Calculated properties

crystal; symmetry; system; method; D(E) averaged from about 0.2 eV below to about 0.2 eV above EF [states/eV per atom]
Cu3SbTe4; Pmn21; (010) surface, 14.6 Å film; r²SCAN; 0.522